Computed values

1. Pt3Cu2Al in Cmmm: GGA-PBEsol lowest zone-center optical phonon frequency (negative if imaginary) 76.20 cm-1
2. Sc5SeO4 in R-3m: MACE-MPA-0 (machine-learned potential) lowest zone-center optical phonon frequency (negative if imaginary) 91.70 cm-1
3. Ga4Al3As7 in P1: GFN1-xTB (tight binding) lowest zone-center optical phonon frequency (negative if imaginary) 62.76 cm-1
4. ordered CdSe0.8Te0.2 in Immm: PET-OMat-S (machine-learned potential) lowest zone-center optical phonon frequency (negative if imaginary) -41.40 cm-1
5. InB3AsPSb2 in I212121: MACE-MPA-0 (machine-learned potential) lowest zone-center optical phonon frequency (negative if imaginary) 58.45 cm-1
6. Fe2Sn in P-3m1: HSE lowest zone-center optical phonon frequency (negative if imaginary) 106.1 cm-1
7. Ge2STe in R3m, -1.5% biaxial strain in the (0001) plane: MACE-MPA-0 (machine-learned potential) (remark: doubtful: it relaxed to a cell whose proportions differ from the given one's by over 8%) lowest zone-center optical phonon frequency (negative if imaginary) 61.18 cm-1
8. CaAuZn3 in I4mm: GGA-PBEsol lowest zone-center optical phonon frequency (negative if imaginary) 73.01 cm-1
9. KCr2F7 in Cmmm: PET-OMat-S (machine-learned potential) (remark: not the ground state) lowest zone-center optical phonon frequency (negative if imaginary) -176.4 cm-1
10. BaNi4InO7 in F-43m: MACE-MPA-0 (machine-learned potential) lowest zone-center optical phonon frequency (negative if imaginary) -118.1 cm-1
11. Sc2BC2 in I4/mmm, (001) plane strained biaxially by +1.5%, remaining dimensions unchanged: MACE-MPA-0 (machine-learned potential) lowest zone-center optical phonon frequency (negative if imaginary) 194.7 cm-1
12. Ba2BiNbO6 in C2/m: GGA-PBEsol lowest zone-center optical phonon frequency (negative if imaginary) 62.41 cm-1